DFT results

| Crystal | Space group | System | Functional | Remark | Result |
|---|---|---|---|---|---|
| interstitial O near the interface of SiO₂ on the polar faces of 4H-SiC | - | 7.2 Å into the 4H-SiC from interface 1, the Si face, (0001), of 4H-SiC against SiO2, bonded to 1 C + 2 Si at charge +2, bonded to 4 Si at charge -2, Fermi level at the VBM of 4H-SiC, against O2 molecules | HSE06 | one site in one model; not checked against measurements | formation energy for a defect charge of +2 0.97 eV; formation energy for a defect charge of 0 1.04 eV; formation energy for a defect charge of -1 5.18 eV; formation energy for a defect charge of -2 6.09 eV |
| α-cristobalite SiO2(101) with 4.9 single silanols per nm² | - | O atom (in C2H6ClO3Si; bonded to 2 O) of the adsorbed product of the step O-SiMe2Cl* + O3 → O-SiMeCl(OOOMe)* (earlier: SiMe2Cl2 binds at O-H and loses Cl as HCl), coverage 0.61 per nm² | r2SCAN ΔSCF on r2SCAN+rVV10 geometries | its lab check passed, but had no case like this; the product may have lower forms; less sure, as electrons probably drifted into a level that the hole pulls down | E_B(O 1s) (adsorbate-free surface E_vac = 0, calibrated to one experimental line) 540.93 eV; O 1s BE shift from the substrate signal 2.96 eV; final-state contribution to the O 1s core-level shift relative to the substrate peak -0.49 eV |
| gallium arsenide | - | Mn atom occupying a Ga lattice site, charge 0, spin 2, about C3v symmetry, nucleus: Ga with 4 As at 2.45 to 2.46 Å, 4.0 Å from the atom with the most spin, mean of 3 alike | DD-PBE0 on HSE06 geometries | - | Voronoi spin population of the atom 0.004 electrons |
| Al₃InAs₄ | P4̄3m, No. 215 | Si atom occupying an Al lattice site, alloy with ordered site occupancies | DD-RSH-CAM | a less sure level; may be too deep; a charge may not be stable; this method missed its lab check | (0/+) charge transition level above the VBM 2.06 eV; (0/+) charge transition level below the CBM 0.20 eV; (-/0) charge transition level above the VBM 2.10 eV; (-/0) charge transition level below the CBM 0.16 eV |
| gas-phase reaction Rh(C5H5)(C4H6) + CH₃SH → Rh(CH₂CHCHCH₂)(CH₃S) + C5H6 | - | - | ωB97M-V//ωB97X-D3(BJ) | this method missed its lab check on transition metals' reaction enthalpies | enthalpy of reaction at 298 K 128.0 kJ/mol; Gibbs free energy of reaction at 100 °C and 1 bar 123.6 kJ/mol; Gibbs free energy of reaction at 200 °C and 1 bar 122.5 kJ/mol; Gibbs free energy of reaction at 300 °C and 1 bar 121.5 kJ/mol; Gibbs free energy of reaction at 400 °C and 1 bar 120.6 kJ/mol |
| gallium nitride | P6₃mc, No. 186 | ordered alloy with B substituting for 1 of 8 Ga atoms, wurtzite, charge-neutral Ga₇BN₈ supercell, space group P3m1, uniaxial tension along [0001], other stress components relaxed | PBEsol | - | true axial stress σ_t under 9.4% tensile strain 28.1 GPa; true axial stress σ_t under 9.7% tensile strain 27.2 GPa; true axial stress σ_t under 10% tensile strain 22.6 GPa |
| 4-atom Cu cluster on the bare IrO₂(110) surface | - | lowest-energy isomer identified, without surface reaction | RPBE | the same calculation in r2SCAN+rVV10 missed its lab check; may include a change of the surface itself; the thin slab distorts | island binding energy per atom with respect to well-separated adatoms (> 0 if bound) 0.38 eV; E_detach (one atom to an isolated adatom) 0.74 eV |
| TiN(100) (clean surface) | - | C atom (in C9H24N3Zr; bonded to 2 H, N and C; C-N 1.45 Å, C-C 1.53 Å; one of 2 alike) of the adsorbed product of the step Zr(NEtMe)4 → Zr(NEtMe)3* + NEtMe*, θ = 0.86 nm⁻² | PBEsol ΔSCF on r2SCAN+rVV10 geometries | its lab check passed, but had no case like this; the product may have lower forms; the hole is probably overscreened in this small cell | C 1s core-level binding energy relative to E_F (calibrated against one experimental peak) 286.45 eV |
| HF₂⁻-induced splitting of Sn(OH)₂F-OSn(OH)₃ (SnO₂ model cluster) at its Sn–O bond under aqueous conditions | - | microsolvated by 3 extra waters, 1 mol/L etchant, metal binds the entering ligand first | ωB97M-V/C-PCM//B3LYP-D4 | this method missed its lab check; includes the metal's uptake of water; the metal may hold too few waters; forms with a further bridge, which can be much lower, were left out | ΔG(separated reactants → product complex) at 25 °C -172.9 kJ/mol |
| amorphous InGaZnO₄ surface carrying 6.9 × 10¹⁴ OH/cm² | - | gain peak (mostly the antisymmetric Si-H stretch of SiH2 bonded to two O) in the infrared difference spectrum (after less before, reacting groups only, field normal to the surface, 20 cm-1 line width) of the step O-SiH3* + H2O → O-SiH2(OH)* + H2 (earlier: SiH3(NiPr2) binds at O-H and loses NiPr2 as HNiPr2), lateral cell size 1.2 nm² | r2SCAN+rVV10 | not checked against measurements; one small patch, and a learned potential made the glass; the product may have lower forms | gain in integrated IR intensity per cell, taken as that of one line of matching height 67 km/mol |
| gallium zinc oxide (amorphous, 2 Ga per 1 Zn) | - | O atom (bonded to 2 Ga and 1 Zn; 3.50 Å from the defect) at an O vacancy with one H 3.5 Å away (charge -1; as H on metal; the missing O was bonded to 2 Ga and 1 Zn; the metals nearest to the vacant site are Ga at 1.3 Å, Ga at 1.8 Å, Zn at 2.1 Å, Ga at 3.2 Å and Ga at 3.5 Å) | r²SCAN | not checked against measurements; a learned potential made the glass; metals trap two of the electrons; without the cell's charged background, about 0.2 eV higher per unit of positive charge; with the core hole its sign may differ | initial-state contribution to the O 1s binding energy shift from the average over O atoms in the defect-free film -0.33 eV; initial-state O 1s core-level binding energy shift relative to the same atom in the defect-free structure -0.12 eV |
| Al2O3 on Al0.25Ga0.75N(0001) | - | O vacancy (charge +2; 1.7 Å into the amorphous Al2O3 from the interface at the N face (000-1) of Al0.25Ga0.75N; nearest its centre are O at 1.4 Å, Al at 1.9 Å and Al at 2.1 Å) in a stack | PBEsol on HSE06 geometries | atoms' shifts narrowly missed their lab check; one small model of the interface; the glass has partly ordered; includes a wider rearrangement of the stack | defect-induced O 1s core-level binding-energy shift without final-state effects, for an individual atom 1.4 Å from the defect centre 1.95 eV; defect-induced Al 2p core-level binding-energy shift without final-state effects, for an individual atom 1.9 Å from the defect centre 0.78 eV; defect-induced Al 2p core-level binding-energy shift without final-state effects, for an individual atom 2.1 Å from the defect centre 0.89 eV; defect-induced O 1s core-level binding-energy shift without final-state effects, for an individual atom 2.2 Å from the defect centre 1.13 eV; defect-induced Al 2p core-level binding-energy shift without final-state effects, for an individual atom 2.2 Å from the defect centre 1.60 eV; defect-induced O 1s core-level binding-energy shift without final-state effects, for an individual atom 2.3 Å from the defect centre 1.92 eV |
| gas-phase dissociative ionization e⁻ + Ta(NtBu)(NMe2)3 → Ta(NtBu)(NMe2)2 + NMe2⁺ (rearranged) + 2 e⁻ | - | - | ωB97M-V//ωB97X-D3(BJ) | not checked against measurements | 0 K thermochemical threshold energy 9.75 eV |
| boron arsenide | F4̄3m, No. 216 | tensile axis ∥ [211], all other σ_ij = 0 | r²SCAN | - | transverse strain ε_⊥ orthogonal to [011̄] and the load under an applied tensile strain of 1% -0.1 %; transverse strain ε_⊥ orthogonal to [011̄] and the load under an applied tensile strain of 2.5% -0.2 %; transverse strain ε_⊥ orthogonal to [011̄] and the load under an applied tensile strain of 5% -0.5 %; transverse strain ε_⊥ orthogonal to [011̄] and the load under an applied tensile strain of 7.5% -0.7 %; transverse strain ε_⊥ orthogonal to [011̄] and the load under an applied tensile strain of 10% -0.9 %; transverse strain ε_⊥ orthogonal to [011̄] and the load under an applied tensile strain of 12.5% -1.1 % |
| monoclinic ZrO2 | P21/c | C on O's site next to Sr on Zr's site, charge +2, at a 3-fold site of O, C1 symmetry, local vibrational mode: the 3rd highest of 3 | r²SCAN | its lab check passed, but had no case like this; the structure may be metastable in r2SCAN | harmonic frequency ω 856 cm-1; harmonic vibrational wavenumber after ¹²C → ¹³C isotopic substitution of the defect's C 852 cm-1 |
| As₂Se₃ (amorphous) | - | reaction As-Se + HF → As-F + H-Se of one molecule with one As-Se bond, one representative site, d(As–Se) = 2.41 Å, ∠As–Se–As = 94°, attacked As bound to 3 Se, leaving Se to 2 As | PBE0-D3(BJ) on r2SCAN+rVV10 geometries | the same calculation in r2SCAN+rVV10 missed its lab check on reaction energies; a learned potential made the glass | energy of the product minus that of the free molecule plus the empty glass 0.55 eV |
| α-AlF₃(112̄0) surface | - | reaction Al(PMe3)* + PMe3(g) → Al(PMe3)2* at a top Al atom (originally bonded to 5 F), lateral cell area of 1.39 nm² | rev-vdW-DF2//r2SCAN+rVV10 | not checked against measurements; a state may be metastable | reaction energy of ligand uptake 0.13 eV |
| initially bare cubic TaN(100), then modified (added Cl: 10.4 per nm²) | - | recoil ejection of Cl from the surface, T = 0 K, cell area A = 0.77 nm², E_recoil = 5.141 eV, outward and ⊥ surface, outermost Cl bound to 1 surface Ta, single trajectory | r2SCAN molecular dynamics | - | F_restoring on Cl at t = 9.92 fs 1.94 eV/Å; F_restoring on Cl at t = 21.26 fs 2.18 eV/Å; F_restoring on Cl at t = 34.33 fs 1.89 eV/Å; F_restoring on Cl at t = 49.64 fs 1.31 eV/Å; F_restoring on Cl at t = 66.46 fs 0.85 eV/Å; F_restoring on Cl at t = 88.92 fs 0.41 eV/Å |
| ruthenium monosilicide | Pm3̄m, No. 221 | Ge atom occupying a Si lattice site, chemical potentials bounded by the elemental phases or spontaneous vacancy formation, competing compounds not considered | PBEsol on r2SCAN geometries | not checked against measurements | Ge impurity formation energy in the Ru-rich limit, referenced to bulk Ge 0.02 eV; Ge impurity formation energy in the Si-rich limit, referenced to bulk Ge 0.94 eV |
| the gas-phase dissociation LaCp2(SiH3) → LaCp(SiH3) + Cp | - | - | PBE0-D3(BJ)//ωB97X-D3(BJ) | not checked against measurements | D_0 4.31 eV |
| Si₃N₄/GaN (polar faces) | - | N atom (bonded to 4 Ga at 1.86 to 2.01 Å; 3.2 Å from the defect's centre; 6.0 Å into the GaN from the interface at the N face (000-1) of GaN) at an N vacancy (charge +3; 6.0 Å into the GaN from the interface at the N face (000-1) of GaN) in a stack | HSE06 ΔSCF | atoms' shifts narrowly missed their lab check; one small model of the interface | N 1s CLS vs. the mean BE in the defect-free GaN interior 1.34 eV |
| α-Al2O3 | R-3c | F on O's site next to F on O's site, charge -1, spin 1/2, about C1 symmetry | PBEsol on HSE06 geometries | this charge is never the stable one | summed spin population Σρ(Al) 0.65 electrons; summed spin population Σρ(F) 0.05 electrons; summed spin population Σρ(O) 0.30 electrons |
| CuAu-I ordered GaInAs₂ | P4̄m2, No. 115 | complex of a Si atom occupying a Ga lattice site and a Zn atom occupying a Ga lattice site, In and Ga in alternate (001) planes (the real alloy is mostly random), charge 0, Cs symmetry, local vibrational mode: the 3rd highest of 3 | HSE06 at r2SCAN's lattice | - | harmonic vibrational frequency (64-site supercell, single k-point) 360 cm-1 |
| H_O (one H on an O site) in amorphous In-Al-Zn oxide with In:Al:Zn = 3:1:2 | - | Fermi level at the conduction-band minimum, relative to ½O₂ and ½H₂ | HISS | a learned potential made the glass; not checked against measurements | standard deviation of the formation energy over sites, charge state +1 0.67 eV |